* SrFeAgP (P4/nmm): r2SCAN net magnetization 0.00 Bohr magnetons per atom
* Lu3Ir3Ga8 (Immm): r2SCAN electron occupation of the 4s subshell per gallium atom 1.0, centroid of the occupied Ga 4s PDOS (EF = 0) -7.22 eV, electron occupation of the 4p subshell per gallium atom 2.2, centroid of the occupied Ga 4p PDOS (EF = 0) -3.73 eV
* SmPO4 (P21/c): r2SCAN energy separation between the two highest valence bands 0.03 eV
* monoclinic sodium beryllium gallium chloride NaBe2GaCl6 (No. 15): r2SCAN Bader volume averaged over Na sites 9.0 Å^3, Bader volume averaged over Be sites 1.9 Å^3, Bader volume averaged over Ga sites 24.2 Å^3, Bader volume averaged over Cl sites 31.6 Å^3
* tetragonal Sr-Cd-Bi compound SrCdBi2 (No. 139): r2SCAN+rVV10 11 component of the elastic stiffness tensor in Voigt notation 87.5 GPa, 12 component of the elastic stiffness tensor in Voigt notation 29.0 GPa, 13 component of the elastic stiffness tensor in Voigt notation 20.9 GPa, 33 component of the elastic stiffness tensor in Voigt notation 43.9 GPa, 44 component of the elastic stiffness tensor in Voigt notation 21.0 GPa, 66 component of the elastic stiffness tensor in Voigt notation 32.7 GPa
* trigonal ordered Cs0.5Rb0.5TlTe (No. 164): r2SCAN+rVV10 principal EFG component Vzz at the Cs site 6.72 ×10²¹ V/m², quadrupole asymmetry parameter for cesium 0.00, magnitude of the Cs quadrupole coupling constant 0.558 MHz, highest pure quadrupole resonance frequency of cesium 0.120 MHz, principal EFG component Vzz at the Rb site 4.53 ×10²¹ V/m², quadrupole asymmetry parameter for rubidium 0.00
* orthorhombic Sc-Hf-Cr compound ScHfCr4 (No. 22): r2SCAN NN Cr–Cr separation 2.52 angstrom, nearest-neighbour bond length d(Hf–Cr) 2.89 angstrom, nearest-neighbour bond length d(Sc–Cr) 2.96 angstrom
* CrSbO2F6 (P-1): r2SCAN+U+rVV10 nearest-neighbour bond length d(Cr–O) 1.68 angstrom, nearest-neighbour bond length d(Cr–F) 1.70 angstrom, nearest-neighbour bond length d(Sb–F) 1.86 angstrom